First-principles data

| compound | space group | method | result |
|---|---|---|---|
| Pt3Ni2Al | Cmmm | PBEsol | density of states N(E) averaged over approximately EF ± 0.4 eV 1.136 states/eV per atom; spin polarisation of the electronic states near the Fermi level -28.81 %; Voigt–Reuss–Hill shear modulus 89.90 GPa; E_Hill 239.3 GPa; largest local magnetic moment (spin contribution) 0.555 Bohr magnetons; VRH Poisson's ratio 0.331 |
| Ti2Co3Ni4Al5 | P4mm | vdW-DF | density of states N(E) averaged over approximately EF ± 0.4 eV 0.697 states/eV per atom |